{"formula": "Ag3Mg2Sr", "sg": "#63", "xc": "r2SCAN", "optical reflectivity R at 450 nm [%]": 71, "optical reflectivity R at 550 nm [%]": 77, "optical reflectivity R at 633 nm [%]": 80, "optical reflectivity R at 650 nm [%]": 80}
{"formula": "BiGa2Pd8", "sg": "#12", "xc": "r2SCAN", "optical reflectivity R at 450 nm [%]": 51, "optical reflectivity R at 550 nm [%]": 58, "optical reflectivity R at 633 nm [%]": 61, "optical reflectivity R at 650 nm [%]": 61}
{"formula": "CuLa2BaS4", "sg": "#63", "xc": "r2SCAN+rVV10", "optical reflectivity R at 450 nm [%]": 24, "optical reflectivity R at 550 nm [%]": 19, "optical reflectivity R at 633 nm [%]": 16, "optical reflectivity R at 650 nm [%]": 16}
{"formula": "Ga2ZnAg5", "sg": "#71", "xc": "r2SCAN", "optical reflectivity R at 450 nm [%]": 74, "optical reflectivity R at 550 nm [%]": 76, "optical reflectivity R at 633 nm [%]": 77, "optical reflectivity R at 650 nm [%]": 77}
{"formula": "GaHg2Br", "sg": "#11", "xc": "r2SCAN+rVV10", "optical reflectivity R at 450 nm [%]": 49, "optical reflectivity R at 550 nm [%]": 54, "optical reflectivity R at 633 nm [%]": 49, "optical reflectivity R at 650 nm [%]": 47}
{"formula": "Al5CuIrSr", "sg": "#44", "xc": "r2SCAN", "optical reflectivity R at 450 nm [%]": 56, "optical reflectivity R at 550 nm [%]": 58, "optical reflectivity R at 633 nm [%]": 61, "optical reflectivity R at 650 nm [%]": 61}
{"formula": "Ga3RuSc3Ge2", "sg": "#189", "xc": "r2SCAN", "optical reflectivity R at 450 nm [%]": 54, "optical reflectivity R at 550 nm [%]": 48, "optical reflectivity R at 633 nm [%]": 49, "optical reflectivity R at 650 nm [%]": 50}
{"formula": "Fe4MgY", "sg": "#216", "xc": "r2SCAN", "optical reflectivity R at 450 nm [%]": 53, "optical reflectivity R at 550 nm [%]": 55, "optical reflectivity R at 633 nm [%]": 57, "optical reflectivity R at 650 nm [%]": 57}
{"formula": "Ag2RhMg", "sg": "#123", "xc": "r2SCAN", "optical reflectivity R at 450 nm [%]": 55, "optical reflectivity R at 550 nm [%]": 53, "optical reflectivity R at 633 nm [%]": 57, "optical reflectivity R at 650 nm [%]": 57}
{"formula": "BiIrSc", "sg": "#216", "xc": "r2SCAN", "optical reflectivity R at 450 nm [%]": 41, "optical reflectivity R at 550 nm [%]": 43, "optical reflectivity R at 633 nm [%]": 36, "optical reflectivity R at 650 nm [%]": 33}
{"formula": "Sn3Sb2As", "sg": "#139", "xc": "r2SCAN+rVV10", "optical reflectivity R at 450 nm [%]": 82, "optical reflectivity R at 550 nm [%]": 82, "optical reflectivity R at 633 nm [%]": 81, "optical reflectivity R at 650 nm [%]": 81}
{"formula": "LaPdZn2Ga", "sg": "Imm2", "xc": "r2SCAN", "optical reflectivity R at 450 nm [%]": 52, "optical reflectivity R at 550 nm [%]": 52, "optical reflectivity R at 633 nm [%]": 64, "optical reflectivity R at 650 nm [%]": 65}
{"formula": "Ru2Hf3Mg", "sg": "#123", "xc": "r2SCAN", "optical reflectivity R at 450 nm [%]": 49, "optical reflectivity R at 550 nm [%]": 58, "optical reflectivity R at 633 nm [%]": 60, "optical reflectivity R at 650 nm [%]": 61}
{"formula": "HfSiTe", "sg": "P4/nmm", "xc": "r2SCAN+rVV10", "optical reflectivity R at 450 nm [%]": 41, "optical reflectivity R at 550 nm [%]": 35, "optical reflectivity R at 633 nm [%]": 36, "optical reflectivity R at 650 nm [%]": 36}
{"formula": "HfRuIrZn", "sg": "F-43m", "xc": "r2SCAN", "optical reflectivity R at 450 nm [%]": 37, "optical reflectivity R at 550 nm [%]": 52, "optical reflectivity R at 633 nm [%]": 56, "optical reflectivity R at 650 nm [%]": 56}
{"formula": "Y6Si2SbSe3", "sg": "#12", "xc": "r2SCAN+rVV10", "optical reflectivity R at 450 nm [%]": 33, "optical reflectivity R at 550 nm [%]": 33, "optical reflectivity R at 633 nm [%]": 37, "optical reflectivity R at 650 nm [%]": 37}
{"formula": "PtSrTe", "sg": "#194", "xc": "r2SCAN+rVV10", "optical reflectivity R at 450 nm [%]": 36, "optical reflectivity R at 550 nm [%]": 42, "optical reflectivity R at 633 nm [%]": 45, "optical reflectivity R at 650 nm [%]": 44}
{"formula": "RhCoY2B2N2", "sg": "#115", "xc": "r2SCAN", "optical reflectivity R at 450 nm [%]": 37, "optical reflectivity R at 550 nm [%]": 37, "optical reflectivity R at 633 nm [%]": 43, "optical reflectivity R at 650 nm [%]": 45}
{"formula": "DyNiZn", "sg": "P-62m", "xc": "r2SCAN", "optical reflectivity R at 450 nm [%]": 56, "optical reflectivity R at 550 nm [%]": 53, "optical reflectivity R at 633 nm [%]": 57, "optical reflectivity R at 650 nm [%]": 57}
{"formula": "In6Mg6Ba", "sg": "#71", "xc": "r2SCAN", "optical reflectivity R at 450 nm [%]": 75, "optical reflectivity R at 550 nm [%]": 74, "optical reflectivity R at 633 nm [%]": 72, "optical reflectivity R at 650 nm [%]": 72}
{"formula": "Cu2Pd9Mg", "sg": "#123", "xc": "r2SCAN", "optical reflectivity R at 450 nm [%]": 62, "optical reflectivity R at 550 nm [%]": 66, "optical reflectivity R at 633 nm [%]": 68, "optical reflectivity R at 650 nm [%]": 69}
{"formula": "PtCuBa2O6", "sg": "#164", "xc": "r2SCAN+U", "optical reflectivity R at 450 nm [%]": 20, "optical reflectivity R at 550 nm [%]": 23, "optical reflectivity R at 633 nm [%]": 19, "optical reflectivity R at 650 nm [%]": 18}
{"formula": "CuZr2", "sg": "#139", "xc": "r2SCAN", "optical reflectivity R at 450 nm [%]": 63, "optical reflectivity R at 550 nm [%]": 57, "optical reflectivity R at 633 nm [%]": 55, "optical reflectivity R at 650 nm [%]": 56}
{"formula": "SrMgZnSn2", "sg": "I-4m2", "xc": "r2SCAN", "optical reflectivity R at 450 nm [%]": 54, "optical reflectivity R at 550 nm [%]": 58, "optical reflectivity R at 633 nm [%]": 52, "optical reflectivity R at 650 nm [%]": 51}
{"formula": "Sn4Ag2La3", "sg": "#12", "xc": "r2SCAN", "optical reflectivity R at 450 nm [%]": 51, "optical reflectivity R at 550 nm [%]": 49, "optical reflectivity R at 633 nm [%]": 49, "optical reflectivity R at 650 nm [%]": 49}
{"formula": "GaPdRhZr", "sg": "#119", "xc": "r2SCAN", "optical reflectivity R at 450 nm [%]": 52, "optical reflectivity R at 550 nm [%]": 54, "optical reflectivity R at 633 nm [%]": 52, "optical reflectivity R at 650 nm [%]": 52}
{"formula": "Ir2In2Ga", "sg": "Ibam", "xc": "r2SCAN", "optical reflectivity R at 450 nm [%]": 38, "optical reflectivity R at 550 nm [%]": 43, "optical reflectivity R at 633 nm [%]": 46, "optical reflectivity R at 650 nm [%]": 47}
{"formula": "Co3SrB2", "sg": "#191", "xc": "r2SCAN", "optical reflectivity R at 450 nm [%]": 43, "optical reflectivity R at 550 nm [%]": 45, "optical reflectivity R at 633 nm [%]": 46, "optical reflectivity R at 650 nm [%]": 47}
{"formula": "Ir5Ti2Si", "sg": "#55", "xc": "r2SCAN", "optical reflectivity R at 450 nm [%]": 59, "optical reflectivity R at 550 nm [%]": 56, "optical reflectivity R at 633 nm [%]": 55, "optical reflectivity R at 650 nm [%]": 55}
{"formula": "NiCa2Sr", "sg": "#63", "xc": "r2SCAN+rVV10", "optical reflectivity R at 450 nm [%]": 60, "optical reflectivity R at 550 nm [%]": 63, "optical reflectivity R at 633 nm [%]": 64, "optical reflectivity R at 650 nm [%]": 64}
{"formula": "Au4ZnGa", "sg": "Cmc21", "xc": "r2SCAN", "optical reflectivity R at 450 nm [%]": 69, "optical reflectivity R at 550 nm [%]": 73, "optical reflectivity R at 633 nm [%]": 75, "optical reflectivity R at 650 nm [%]": 75}
{"formula": "AgPdCa2", "sg": "#225", "xc": "r2SCAN", "optical reflectivity R at 450 nm [%]": 45, "optical reflectivity R at 550 nm [%]": 73, "optical reflectivity R at 633 nm [%]": 77, "optical reflectivity R at 650 nm [%]": 78}